Calculated properties

bare r-TiO2(110) (r = rutile), etch step SF6(g) → F (on 1 Ti) + SF5 (on 1 O) (SF6 breaking its S-F bond), 1.15 nm² cell / r2SCAN+rVV10 (remark: not checked against measurements; sensitive to the slab's thickness) / adsorption energy before reaction (negative if bound) -0.49 eV / reaction energy from the separated reactants to the product -1.64 eV
SiO2(101) (α-cristobalite, 4.9 single silanols/nm²), reaction O-SiH2(NEt2)* + H2O2 → O-SiH2(OOH)* + HNEt2 (co-reactant's ligand exchange; following O-H* + SiH2(NEt2)2 → O-SiH2(NEt2)* + HNEt2; the grafted Si is bonded to one O of the surface), 1.63 nm² cell / r2SCAN+rVV10 (remark: not checked against measurements) / reactant adsorption energy (negative if bound) -0.64 eV / overall reaction energy at the most favourable site found (isolated reactants → isolated products) -0.43 eV
β-ZrF4(100) with one additional formula unit of ZrF4, ligand transfer F* + Si(CH3)4 → CH3* + SiF(CH3)3, which hands CH3 to the added Zr atom (originally bonded to 6 F), 1.54 nm² cell / rev-vdW-DF2//r2SCAN+rVV10 (remark: not checked against measurements) / adsorption energy before reaction (negative if bound) -0.29 eV / overall reaction energy, separated reactants to separated products 0.83 eV / ΔE from separated reactants to adsorbed products, prior to desorption 0.06 eV / desorption energy of the product molecule 0.77 eV
fluorinated α-Al2O3(0001) with 15.3×10¹⁴ F/cm², ligand transfer F* + SnCl4 → Cl* + SnFCl3, which hands Cl to a top Al atom (originally bonded to 3 O and 3 F), 1.37 nm² cell / HSE06-D3(BJ)//r2SCAN+rVV10 (remark: not checked against measurements) / adsorption energy before reaction (negative if bound) -0.51 eV / energy change of reaction at infinite separation of reactants and products, using the lowest-energy form of the surface found 1.38 eV